formula, symmetry, system, method, remark, energy of substitution [eV]
Ag2ZnSnSTe3, Cm, "As substituting for Te (site 2 of 2), 1 in 12", BEEF-vdW, doubtful: it includes the strain energy of another functional's geometry, 0.73
Co₆Fe₅Mn, C2/m, "Pt_Co (next to 6 Fe and 2 Mn), substituted fraction x = 1/12", r2SCAN meta-GGA, -, -0.09
HfSi₂, C2/c, "Ga_Hf, substituted fraction x = 1/10", DFT-LDA, doubtful: it includes the strain energy of another functional's geometry, 4.27
Co₃Sn₂Ti₂, R3m, "Al_Co (site 2 of 3), substituted fraction x = 1/12", DFT-LDA, doubtful: it includes the strain energy of another functional's geometry, 2.21
SrSi2-type BaSi₂, -, "Al_Si, substituted fraction x = 1/32", GGA-PBEsol, -, 0.47
AgCu₂, Fd3̄m, "Au_Ag, substituted fraction x = 1/8", rMS-RPBEl, doubtful: it includes the strain energy of another functional's geometry, -0.22
Li2CaHfF8, I-4, "Cl substituting for F (next to 1 Hf and 1 Li), 1 in 32", GGA-PBEsol, -, 3.06
BC₄CuN₄, P4̄3m, "Br_N, substituted fraction x = 1/16", MS0, doubtful: it includes the strain energy of another functional's geometry, 3.32
ordered InP₀.₅As₀.₅, Pmn2₁, "Ge_In (next to 4 As), substituted fraction x = 1/16", HSE06 hybrid DFT, doubtful: it includes the strain energy of another functional's geometry, 1.44
CaRhSi, P4/nmm, "As substituting for Si, 1 in 8", HSE06 hybrid DFT, -, -0.25
M'-YTaO4, P2/c, "Ir substituting for Y, 1 in 4", r2SCAN meta-GGA, -, 9.95
Sc8Ge3BiTe4, R-3m, "Al substituting for Ge, 1 in 6", HSE06 hybrid DFT, -, 2.13
InPSr, P3m1, "Tl_In, substituted fraction x = 1/9", mBEEF, doubtful: it includes the strain energy of another functional's geometry, 0.22
WZ AsGa, -, "Ag_Ga, substituted fraction x = 1/18", GGA-PBEsol, doubtful, 1.84
AgGaLa₄, P4/mcc, "Ca_La, substituted fraction x = 1/16", PET-MAD-S 1.6 (machine-learned potential), doubtful: it relaxed to a cell whose proportions differ from the given one's by over 8%, -0.02
CGeSi, P1, "Pb_Ge (site 3 of 4), substituted fraction x = 1/8", DFT-LDA, doubtful: it includes the strain energy of another functional's geometry, 1.48
α-SSn, -, "Ca_Sn, substituted fraction x = 1/16", GGA-PBEsol, -, -2.88
β-Li₃O₄Ta, -, "Co_Li (site 3 of 3), substituted fraction x = 1/12", HSE06 hybrid DFT, -, 2.66
AuCo₄Zr, F4̄3m, "Ir_Co, substituted fraction x = 1/16", r2SCAN+rVV10, -, -0.43
InNi₃Se₂Sn, R3̄m, "P_Se, substituted fraction x = 1/8", GGA-PBEsol, -, -0.11
ZnCr2SnO6, R3, "F substituting for O (site 2 of 2), 1 in 24", r2SCAN meta-GGA, -, 0.85
A15 GeMo₃, -, "Re_Ge, substituted fraction x = 1/8", HSE06 hybrid DFT, -, 1.61
MgAl2O4, I41/amd, "Ag substituting for Al, 1 in 8", r2SCAN meta-GGA, -, 9.37
AlCu₃Te₄, P4̄3m, "Sn_Al, substituted fraction x = 1/4", r2SCAN+rVV10, doubtful, 1.29